DFT results

Ni on Zn(0001) in pseudomorphic registry; rev-vdW-DF2 (remark: the same calculation in r2SCAN+rVV10 missed its lab check on wetting); incremental formation energy per atom of layer 1 vs. unstrained bulk metal (negative values indicate wetting) 0.56 eV; incremental formation energy per atom of layer 2 vs. unstrained bulk metal 0.13 eV; incremental formation energy per atom of layer 3 vs. unstrained bulk metal 0.06 eV; change in surface free energy from the first ML at 0 K, with the metal chemical potential set to the bulk metal 1.50 J m-2; E_buried − E_overlayer per film atom, for the first monolayer under the top substrate layer -0.73 eV
zincblende GaN with 16.7% Sc cation substitution, zero stress, one Ga₄₀Sc₈N₄₈ special quasirandom structure (SQS); HSE06 on r²SCAN+rVV10 geometries (remark: not checked against measurements); ΔE_VBM with respect to the wurtzite phase (aligned at anion sites) -0.07 eV; LUMO level relative to the wurtzite phase's LUMO, aligned at the anions -0.16 eV
gas-phase dissociative electron attachment e⁻ + PH(NMe2) → P(NMe2)⁻ + H; PBE0-D3(BJ)//ωB97X-D3(BJ) (remark: not checked against measurements); minimum energy thermochemically required for the reaction at 0 K 2.48 eV
gas-phase dissociative electron attachment e⁻ + n-C3F7OCH3 → n-C3F7⁻ + OCH3, parent molecule: heptafluoropropyl methyl ether; PBE0-D3(BJ)//ωB97X-D3(BJ) (remark: not checked against measurements); minimum energy thermochemically required for the reaction at 0 K 2.26 eV
B–O bond cleavage in adsorbed BO, leaving B* and O*, on NbSi₂(101̄2) with Si termination; rev-vdW-DF2 (remark: not checked against measurements; the surface itself rearranges); ΔrE for separately adsorbed species -0.67 eV
InGaZnO₄ in the amorphous phase, O atom (bonded to 1 In, 1 Ga and 1 Zn; 3.72 Å from the defect) at interstitial H (charge -1; as a hydroxyl; nearest metals Ga at 2.4 Å, In at 2.6 Å, Ga at 2.7 Å, Zn at 2.8 Å and In at 3.3 Å); r2SCAN (remark: such values missed their lab check; a learned potential made the glass; it may ionize in a larger cell; metals trap two of the electrons, and in HSE06 such forms are almost never as stable as charge +1); ¹⁷O quadrupole coupling C_Q (eQV_zz/h) 5.08 MHz; quadrupolar asymmetry parameter ηQ 0.45
the reaction Al(C2H5)* + H* → Al* + C2H6* on Al-terminated RuAl(100); RPBE//rev-vdW-DF2 (remark: a lower minimum lies just before the saddle); activation energy relative to the separately adsorbed reactants 1.27 eV
one Fe adatom on free-standing monolayer 1H-MoS₂ with a 21.8° pentagon/heptagon tilt grain boundary (S-S bonded); rev-vdW-DF2 on r²SCAN+rVV10 geometries (remark: not checked against measurements; a trap on the path costs more to leave; leaving the opening costs more; this method shows no barrier at that structure); out-of-plane migration barrier through the layer from the landing site -0.01 eV
pair of neutral Fe and Pt atoms in vacuum, lowest state found, E(AB) − E(A) − E(B); scalar-relativistic r²SCAN (remark: not checked against measurements); energy relative to the separated atoms at R = 0.7 Å 731.9 eV; energy relative to the separated atoms at R = 0.8 Å 413.4 eV; energy relative to the separated atoms at R = 0.9 Å 241.8 eV
gas-phase reaction CrCp2 + NH3 → CrCp(NH2) + CpH; ωB97M(2)//PBE0-D3(BJ) (remark: not checked against measurements; far from the other functionals; a ground state's spin is unsure); ΔH_298K for the reaction 176.6 kJ/mol
amorphous In-Ga-Zn oxide (In:Ga:Zn = 5:1:6), In atom (bonded to 6 O; 3.93 Å from the defect) at an O vacancy holding two H (charge 0; as two H on metals; the missing O was bonded to 1 In, 1 Ga and 1 Zn; nearest metals Zn at 1.9 Å, Ga at 1.9 Å, In at 2.3 Å, Zn at 3.4 Å and Zn at 3.5 Å); HSE06 on r²SCAN geometries (remark: such values missed their lab check, which had only other elements; a learned potential made the glass); ¹¹⁵In quadrupole coupling C_Q (eQV_zz/h) 134 MHz
cleavage of hydrogen from surface-bound CH₃CH₂CH, with CH₃CH₂C and H both staying adsorbed, on Al₃Ti(110) terminated by aluminum; harmonic transition-state theory on rev-vdW-DF2 (remark: this method missed its lab check on barriers); log10 of the forward rate coefficient in s⁻¹ at 200 °C 9.2; log10 of the forward rate coefficient in s⁻¹ at 300 °C 9.9; log10 of the forward rate coefficient in s⁻¹ at 400 °C 10.4; common logarithm of the rate constant of the back reaction in s⁻¹ per site, at 300 °C and unit coverages 10.7
3C-SiC (F4̄3m), substitutional gadolinium on the carbon site; G₀W₀@r²SCAN + r²SCAN relaxation energies (remark: a lower state may be missing; a charge may not be stable; a doubtful quasiparticle; not converged with the cell's size; not checked against measurements; 4f levels left out); E(+2/+1) - E_VBM 1.82 eV
a-SiO₂ (4.1 OH/nm²), Mo(CO)6 adsorbed on a full inhibitor layer of trimethoxy(propyl)silane (bound by Si(nPr)(OMe)3 + H* → SiC5H13O2* + CH4O; 2.8 per nm²), less one molecule per cell,, 1.45 nm² of surface per supercell; rev-vdW-DF2//r²SCAN+rVV10 (remark: not checked against measurements; one patch of a glass that a learned potential made; the slab has a lower form); molecular E_ads, negative for exothermic adsorption -0.56 eV
the reaction CHCHCCH* → CHCHCC* + H* on Co/Si-terminated CoSi2(110); harmonic transition-state theory on r²SCAN+rVV10//rev-vdW-DF2 (remark: the same calculation in rev-vdW-DF2 missed its lab check on barriers); log10 of the forward rate coefficient in s⁻¹ at 200 °C -4.1; log10 of the forward rate coefficient in s⁻¹ at 300 °C -1.0; log10 of the forward rate coefficient in s⁻¹ at 400 °C 1.2; common logarithm of the rate constant of the back reaction in s⁻¹ per site, at 300 °C and unit coverages 5.9
clean (101) facet of anatase-phase TiO₂, ordered monolayer of the amine C10H6F17N (R-NH2 → RNH2*, R = 1H,1H,2H,2H-perfluorodecyl), Γ = 2.58 molecules nm⁻², 1/cell; r²SCAN+rVV10 on rev-vdW-DF2 geometries (remark: not checked against measurements); reaction energy per molecule relative to the uncoated surface and gas-phase molecules (negative = favorable) -2.23 eV
adlayer of dmap on Ni/Si-terminated NiSi(111), 1.16 nm² cell, dmap: 1-dimethylamino-2-propoxide; rev-vdW-DF2 (remark: not checked against measurements; may be far too high, as forms that rebuild the surface were set aside); E_form per adsorbate (average), coverage 5.2 nm⁻², gas-phase references CH₄, H₂O, NH₃ and H₂ 4.83 eV
gas-phase dissociative electron attachment e⁻ + SiMe2I2 → SiMe2I⁻ + I; ωB97M-V//ωB97X-D3(BJ) (remark: not checked against measurements); minimum energy thermochemically required for the reaction at 0 K 1.39 eV
clean TiN(100) surface, MoO2Br2 adsorbed on a full inhibitor layer of acetylacetone (enol) (bound by Hacac → C5H7O2* + ½ H2; 3.4 per nm²), less one molecule per cell,, 1.78 nm² of surface per supercell; transition-state theory on rev-vdW-DF2//r²SCAN+rVV10 (remark: not checked against measurements; the adsorbed precursor is ionized, so this holds only at about one per cell; with estimated vibrations); Arrhenius activation energy for molecular desorption (400 °C) 0.73 eV; lg(k_des/s⁻¹), molecular desorption, T = 250 °C 9.9; lg(k_des/s⁻¹), molecular desorption, T = 400 °C 11.5; lg(k_des/s⁻¹), molecular desorption, T = 550 °C 12.5
CH₃CHCH₂ adsorbed on C54-TiSi₂(111) with Si termination; detailed balance with unit sticking on rev-vdW-DF2 (remark: this method missed its lab check on binding energies); log10 of the desorption rate constant in s⁻¹ at 200 °C 10.5; log10 of the desorption rate constant in s⁻¹ at 300 °C 11.8; log10 of the desorption rate constant in s⁻¹ at 400 °C 12.7
the aqueous conversion of [Cu(C2H3N)(H2O)3]⁺ (distorted tetrahedral, singlet, ligand bound by 1 N) to [Cu(C2H3N)(H2O)2]⁺ (trigonal planar, singlet, ligand bound by 1 N), balanced by liquid water; ligand, in any protonation state: acetonitrile; PBE0-D3(BJ)/SMD//B3LYP-D4 with no outer waters (remark: not checked against measurements); standard Gibbs energy difference (products − reactants) at 25 °C -6.3 kJ/mol
Si2ON2 (Cmc21), As on O's site; DD-RSH-CAM (remark: this method missed its lab check on levels); zero-phonon line energy E_ZPL for capture of a hole by the defect with charge -1 4.23 eV; relaxation energy for hole capture in charge state -1 0.77 eV; average phonon energy for hole capture in charge state -1 88 meV; ΔEb (classical, nonradiative hole capture, q = -1) 3.87 eV; photoluminescence peak energy for radiative recombination of a valence-band hole with the defect in charge state -1 3.46 eV; full width at half maximum of the emission band at 300 K for hole capture at charge -1 0.63 eV
clean stepped Si(001)-2×1 with rebonded SB steps, reaction PH3(g) → PH2* + H* (dissociative adsorption) at the two atoms of the upper terrace's last dimer (bare Si and bare Si), slab model with a 4.73 nm² lateral cell; rev-vdW-DF2//r²SCAN+rVV10 (remark: r2SCAN+rVV10 missed its lab check on barriers; a bare dimer is flat rather than buckled in some state; a structure isn't fully relaxed; other bonds change too; the steps were kept buckled, though a level form with spins is lower in some methods); reverse barrier 1.68 eV
bare Ru(0001), (cyclopentadienyl)tris(dimethylamido)hafnium adsorbed on a full inhibitor layer of benzenethiol (bound by PhSH → C6H5* + S* + ½ H2; 1.9 per nm²), 1.57 nm² cell; optB88-vdW//r²SCAN+rVV10 (remark: not checked against measurements); molecular E_ads, negative for exothermic adsorption -1.07 eV